First-principles data

At the HSE06 level, CsMg$_{4}$Sb$_{3}$ (P4/mmm) shows a computed bandgap energy of 1.44 eV.
At the r2SCAN level, Nb$_{12}$BeAl$_{4}$BC$_{6}$ (P$\bar{6}$) shows a computed bandgap energy of 0.00 eV.
At the HSE06 level, SnGe$_{2}$O$_{6}$ (P4$_{2}$/mnm) shows a computed bandgap energy of 3.21 eV.
At the r2SCAN+rVV10 level, Li$_{2}$Tl$_{3}$AgIn$_{6}$Se$_{12}$ (Cm) shows a computed bandgap energy of 0.82 eV.
According to HSE06, Na$_{8}$Mg$_{2}$In$_{4}$SnGeTeSe$_{4}$S$_{11}$ (P1) has a computed bandgap energy of 2.78 eV.
According to r2SCAN, LiCuTa2S4 (P21/m) has a computed bandgap energy of 0.29 eV.
At the HSE06 level, KTaMoO$_{6}$ (Cc) shows a computed bandgap energy of 3.69 eV.
At the HSE06 level, BaAg$_{4}$PbGe$_{2}$S$_{8}$ (C2) shows a computed bandgap energy of 1.72 eV.
According to HSE06, Na3YI2Br4 (P21/c) has a computed bandgap energy of 4.39 eV.
At the HSE06 level, Ba$_{2}$TiGeO$_{6}$ (Fm$\bar{3}$m) shows a computed bandgap energy of 4.19 eV.
At the HSE06 level, Ba$_{2}$ThSn$_{2}$P$_{4}$ (P$\bar{3}$m1) shows a computed bandgap energy of 0.27 eV.
According to r2SCAN, příbramite (CuSbSe2) (Pnma) has a computed bandgap energy of 0.73 eV. Experimentally, it has a band gap of 1.09 eV.